Calculated properties

Calculations on rhombohedral Fe1 Mg1 O3 in #148 (uniaxial [0001] strain of +2%) with DFT (PBEsol) yield a computed band gap of 0.00 eV. With DFT (PBEsol), we obtain for monoclinic Al2 As1 B1 N4 in #8 (at a pressure of 4 GPa) a computed band gap of 0.69 eV. With DFT (PBE), we obtain for tetragonal Ca1 Hf1 O6 Pb1 Zr1 in #82 (at the lattice parameters of SrPbZrHfO6) a computed band gap of 3.33 eV. With r2SCAN meta-GGA, we obtain for monoclinic C1 N5 Ta6 in #10 (at a pressure of 6 GPa) a computed band gap of 0.00 eV. With DFT (PBEsol), we obtain for rhombohedral Cd1 Mg1 S2 in #166 (biaxial ε_∥ = +0.75%, (0001) plane) a computed band gap of 1.24 eV. Calculations on wurtzite ZnSe in P63mc with PBE0 yield a computed band gap of 2.84 eV. Experimentally, it has a band gap of 2.8 eV (wurtzite). With GW (G0W0@PBE), we obtain for Sr2PbTiO6 in P4mm (+4.5% shear strain between [110] and [001]) a computed band gap of 1.32 eV. With HSE06 hybrid DFT, we obtain for hexagonal Be1 La2 Sb2 Se1 in #187 a computed band gap of 1.01 eV. With r2SCAN meta-GGA, we obtain for GeSi2O6 in C222 (at 4 GPa) a computed band gap of 5.13 eV. Calculations on SnSiO4 in I41md (+2.4% biaxial strain in the (001) plane, other dimensions held) with HSE06@PBE yield a computed band gap of 3.98 eV. Calculations on orthorhombic Br2 Sn1 in #62 (under biaxial strain of -3.6% in the (001) plane, other dimensions fixed) with vdW-DF-C09 yield a computed band gap of 2.18 eV. In the lab, unstrained Br2 Sn1 (Pnma) shows a band gap of 3.4 eV. Calculations on MgZnO2 in Pmc21 with HSE06 hybrid DFT yield a computed band gap of 3.87 eV. When Mg0.5Zn0.5O (alloy) is measured, the band gap is 4.5 eV (film).